Calculated properties

initially bare Rh(111), after adsorbing 16.1 O per nm², removal of one surface atom as Rh(g), 0.75 nm² cell / r²SCAN+rVV10 (remark: not checked against measurements; an upper bound; its electronic state is in doubt; r2SCAN+rVV10's magnetism here may be an artefact) / removal energy at the easiest site found, with any ligands taken from the surface 7.33 eV
carbon at the coincidence-lattice interface between the (001) faces of W and TiN, one solute atom per 0.80 nm², with TiN strained -0.2% and -0.2% to fit a 8:9 surface-cell match at 45° rotation / RPBE (remark: not checked against measurements; an idealized interface, with no sites tried inside the TiN) / energy change on moving the solute from an interstitial site in bulk W to the most stable segregation site -2.45 eV
alpha-quartz GeO2 [P3121], Au migration by the interstitial mechanism, path: the lowest for long-range travel along one line, charge +1 / DFT (PBEsol) (remark: a rival form or path lies close; not checked against measurements) / migration volume (positive if pressure raises the barrier) 4.0 Å³ / strain derivative of the migration barrier for biaxial strain in the (001) plane (tensile positive) -19 meV/% / (∂E$_m$/∂ε)_min over orientations, uniaxial stress along [100], tension positive -44 meV/% / largest (most positive) strain coefficient of the migration energy among orientations, under uniaxial tension along [100] 26 meV/%
zinc-blende Si$_{0.5}$Ge$_{0.5}$ [F$\bar{4}$3m], vanadium in an interstitial position, an ordered alloy, charge +1, spin 2, about Td symmetry, nucleus: Si with 4 Ge at 2.40 Å, 4.62 Å from the atom with the most spin, mean of 12 alike / PBEsol on HSE06 geometries (remark: the ground state is unsure; not a gapped ground state in this method) / spin-up minus spin-down electron count in the atom's Voronoi cell 0.008 electrons
ordered In$_{0.125}$Al$_{0.875}$N [Cm], Se replacing N ($\mathrm{Se_{N}}$), ordered alloy, Wyckoff position 2a, coordinated by 4 Al at an average distance of 1.94 Å, chemical potentials referenced to the elemental phases / rev-vdW-DF2 with HSE06 band edges (remark: not converged with the cell's size; not checked against measurements) / formation energy ΔE$_f$ with the Fermi level at the center of the bandgap 2.35 eV / lowest-formation-energy charge state at midgap 1 e
boron nitride (BN) [F$\bar{4}$3m], interstitial Co diffusion, path: the lowest for long-range travel, charge +1 / DFT (PBEsol) (remark: a rival form or path lies close; not checked against measurements) / ΔP$_{min}$, lowest principal value of the transition-state elastic dipole tensor less the orientational average of the ground-state one (P > 0 for expansion) -14.9 eV / intermediate principal value of the saddle-point elastic dipole tensor relative to the orientation-averaged ground state (positive = expansive) 7.1 eV / ΔP$_{max}$, largest principal elastic dipole of the transition state after subtracting the orientation-averaged ground-state dipole (positive for dilatation of the crystal) 16.5 eV
β-Si3N4 [P63/m], Rh on Si's site, charge -2, spin 3/2, about Cs symmetry, nucleus: N with 3 Si at 1.70 to 1.75 Å, 4.53 Å from the atom with the most spin, mean of 2 alike / r²SCAN on HSE06 geometries (remark: in a test radical the isotropic part was over 25% off the all-electron value) / isotropic hyperfine parameter A$_{iso}$ of ¹⁴N 1.56 MHz / dipolar hyperfine coupling T of ¹⁴N (A∥ = A$_{iso}$ + 2T) 0.15 MHz
titanium aluminide (TiAl) [P4/mmm], L1_0 structure, deformed only along the normal to (001), lattice in the plane held / r2SCAN meta-GGA (remark: run without spin, though a magnetic state lies lower at the highest stress; past the first instability in r2SCAN) / minimum eigenvalue of the acoustic tensor at 6% tensile strain 23.5 GPa / minimum eigenvalue of the acoustic tensor at 12% tensile strain 10.6 GPa / minimum eigenvalue of the acoustic tensor at 18% tensile strain 6.8 GPa / minimum eigenvalue of the acoustic tensor at 30% tensile strain -4.0 GPa
bixbyite (Ia-3) In$_2$O$_3$ with a hydroxylated (111) face carrying bridging OH at an areal density of 3.4 nm⁻², Cl atom (in AlCl2; bonded to Al) of the adsorbed product of the step O-H* + AlCl3 → O-AlCl2* + HCl, 0.56 nm⁻² coverage / HSE06 ΔSCF on r²SCAN+rVV10 geometries (remark: its lab check passed, but had no case like this; the product may have lower forms) / Cl 2p3/2 BE (vs. E$_{vac}$ of the adsorbate-free surface, one-point calibration to experiment) 203.21 eV
HCN on the (111) surface of platinum / rev-vdW-DF2 / change in zero-point energy upon adsorption 0.06 eV / q$_{ads}$ (Bader) -0.21 e / ΔΦ$_{ads}$ at an area of 1.29 nm² per adsorbate -0.20 eV / highest-frequency harmonic mode of the adsorbate 3010 1/cm
excess Au atom in non-crystalline Ru$_{50}$Zr$_{50}$, geometry-optimized from the largest cavities, site average / r2SCAN meta-GGA (remark: this method missed its lab check; a learned potential made the glass; single hops understate the barrier to diffusion) / min E$_m$ (single hop) 1.02 eV
GaSb (110) surface, otherwise clean, reaction Ga(C2H5)2* → GaC2H5* + H* + C2H4(g) (β-hydride elimination; the group's β H atom goes to a surface Ga atom that is three or more bonds from its site) at two bonded surface atoms (Ga-H and Sb-Ga(C2H5)2), 1.58 nm² supercell / ωB97M-V//r²SCAN+rVV10 (remark: not checked against measurements) / reaction energy to the separated products 1.58 eV / ΔE$_r$ to the adsorbed product state, prior to desorption 0.95 eV / desorption energy of the gaseous product 0.63 eV
titanium monocarbide (TiC) [Fm$\bar{3}$m], S in an interstitial position ($\mathrm{S_{i}}$), preferred site, S chemical potential from S$_2$(g) / PBEsol on rescaled r²SCAN geometries (remark: not checked against measurements; the lowest interstitial has a host atom off its site, which may take a high barrier to reach; in the undisturbed crystal it would dissolve less, bind to vacancies much more strongly and perhaps move faster) / E$_{sol}$ (no ZPE) 1.91 eV / dissolution energy with r2SCAN zero-point correction 1.97 eV
gaseous Hf(SiCl3)(NMe2)3, name: tris(dimethylamido)(trichlorosilyl)hafnium / G0W0@ωB97X-D3(BJ)//ωB97X-D3(BJ) (remark: not checked against measurements) / ionization energy of occupied level 19, counted from the highest, degenerate levels grouped 23.1 eV / ionization energy of occupied level 20, counted from the highest, degenerate levels grouped 24.3 eV / ionization energy of occupied level 21, counted from the highest, degenerate levels grouped 25.3 eV / ionization energy of occupied level 22, counted from the highest, degenerate levels grouped 27.4 eV
gaseous Cu(acac)(thf), name: (acetylacetonato)(tetrahydrofuran)copper / B2GP-PLYP-D3(BJ)//ωB97X-D3(BJ) (remark: not checked against measurements; the ion is at best metastable; a dipole-bound anion wouldn't show in this basis) / adiabatic electron affinity (anion is a weakly bound complex of fragments) -0.32 eV
amorphous SiO$_2$ with 4.1 F atoms/nm², surface Si atom (bonded to 4 O, and to O of the adsorbate; 3.1 Å below the adsorbate-free surface's top heavy atom) beside intact adsorbed BuPO3H2, 0.69 nm⁻² coverage / PBEsol ΔSCF on r²SCAN+rVV10 geometries (remark: its lab check passed, but had no case like this; one small patch, and a learned potential made the glass; the surface is metastable, as it has a lower form) / Si 2p3/2 BE (vs. E$_{vac}$ of the adsorbate-free surface, one-point calibration to experiment) 109.27 eV / Si 2p3/2 binding energy shift relative to the substrate peak 0.02 eV